Q: What does PBEsol give for O substituting for N in WN in P63mc (1 in 18)?
A: The density of states within about 0.4 eV of the Fermi level is 0.626 states/eV per atom.

Q: What does PBE+D3(BJ) give for substitutional Ti on the Zr site in ZrBr3 in P6_3/mcm (1 in 6) (remark: doubtful: the average over energy may be far from the value at the Fermi level itself, and can even change the other way)?
A: The density of states within about 0.4 eV of the Fermi level is 0.309 states/eV per atom and the spin polarisation near the Fermi level is 32.23 %.

Task: estimate the r2SCAN result for Ti5C2N3 in I4/mmm.
Answer: density of states within about 0.4 eV of the Fermi level 0.321 states/eV per atom

Task: estimate the LDA result for a neutral Al antisite on the Cu site in CuAl7 in R-3m (32-atom cell).
Answer: density of states within about 0.4 eV of the Fermi level 0.353 states/eV per atom

Task: estimate the r2SCAN result for a neutral missing Hf atom in Hf2Ge in I4/mcm (under -2% of biaxial strain in the (001) plane, 24-atom cell).
Answer: density of states within about 0.4 eV of the Fermi level 0.623 states/eV per atom

Q: What does r2SCAN give for Ge substituting for Si (5-fold site) in LaIrSi3 in I4mm (1 in 15)?
A: The density of states within about 0.4 eV of the Fermi level is 0.287 states/eV per atom.

Q: What does rev-vdW-DF2 give for Mo substituting for Zr in ZrTa4C5 in R-3m (1 in 4) (remark: doubtful)?
A: The density of states within about 0.4 eV of the Fermi level is 0.304 states/eV per atom.

Q: What does r2SCAN give for KAu4Sn2 in I4/mcm?
A: The density of states within about 0.4 eV of the Fermi level is 0.330 states/eV per atom.

Q: What does PBE give for a neutral missing Zr atom in ordered Hf0.5Zr0.5 in P-6m2 (36-atom cell)?
A: The density of states within about 0.4 eV of the Fermi level is 1.024 states/eV per atom.

Q: What does WC give for Pd5PtGa2 in I4/mmm (remark: doubtful)?
A: The density of states within about 0.4 eV of the Fermi level is 0.750 states/eV per atom.

Q: What does r2SCAN give for substitutional Pt on the Rh site in Ru3RhAl4 in Im-3m (1 in 4)?
A: The density of states within about 0.4 eV of the Fermi level is 0.605 states/eV per atom.

Q: What does PBE give for substitutional Sn on the Si site in tetragonal WSi2 (under +2% of biaxial strain in the (001) plane, 10% Sn)?
A: The density of states within about 0.4 eV of the Fermi level is 0.151 states/eV per atom.